Simulation summary

Sc4RhIr2 (space group R-3m); r2SCAN; calculated band-gap energy (incl. SOC) 0.00 eV
HfZrTiPd4P4 (space group Pm); r2SCAN; calculated band-gap energy (incl. SOC) 0.00 eV
Ag2SbTe3 (space group Immm); r²SCAN+rVV10; calculated band-gap energy (incl. SOC) 0.00 eV
barium scandium bismuth sulfide (BaSc$_2$Bi$_2$S) (space group P4/mmm, #123); HSE06; calculated band-gap energy (incl. SOC) 0.00 eV
Fe$_6$Ni$_5$Pt intermetallic (space group Cmmm, #65); r2SCAN; calculated band-gap energy (incl. SOC) 0.00 eV
AgSnTeS4 (space group Imma); HSE06; calculated band-gap energy (incl. SOC) 0.00 eV
Cs2Hg3CdF12 (space group R-3m); r2SCAN; calculated band-gap energy (incl. SOC) 0.00 eV
lithium dysprosium bismuth sulfide (Li$_4$Dy$_3$BiS$_8$) (space group R$\bar{3}$m, #166); HSE06 (remark: 4f levels left out); calculated band-gap energy (incl. SOC) 2.63 eV
yttrium platinum copper germanide (Y$_2$Pt$_3$CuGe$_4$) (space group P$\bar{4}$m2, #115); r2SCAN; calculated band-gap energy (incl. SOC) 0.00 eV
TiTeSe (space group P3m1, #156); HSE06; calculated band-gap energy (incl. SOC) 0.00 eV
EuAcS2 (space group P4/mmm); r²SCAN+rVV10; calculated band-gap energy (incl. SOC) 0.00 eV
lanthanum silver gold silicide (LaAgAuSi$_2$) (space group I$\bar{4}$m2, #119); r2SCAN; calculated band-gap energy (incl. SOC) 0.00 eV
YHgTl intermetallic (space group P$\bar{3}$m1, #164); r2SCAN; calculated band-gap energy (incl. SOC) 0.00 eV
indium tin antimonide (InSnSb) (space group P3m1, #156); HSE06; calculated band-gap energy (incl. SOC) 0.00 eV
MgGaSn$_2$ intermetallic (space group Cmmm, #65); r2SCAN; calculated band-gap energy (incl. SOC) 0.00 eV
LaPtAgSn$_2$ intermetallic (space group P4/nmm, #129); r2SCAN; calculated band-gap energy (incl. SOC) 0.00 eV